Calculated properties

1. OH-terminated amorphous SiO2 (4.1 OH nm⁻²), band of the Si-O stretch of OH bonded to Si (the 2nd highest in wavenumber of 3 such; one mode per cell) at the reacting site after the step (O)2Hf(NEtMe)2* + H2O → (O)2Hf(NEtMe)(OH)* + HNEtMe (earlier: Hf(NEtMe)4 binds at O-H and loses NEtMe as HNEtMe, then the grafted group loses NEtMe as HNEtMe to another O-H), 1.5 nm² cell: GGA-PBEsol (remark: one small patch, and a learned potential made the glass; the product may have lower forms) mean bond distance of the stretching bonds 1.602 angstrom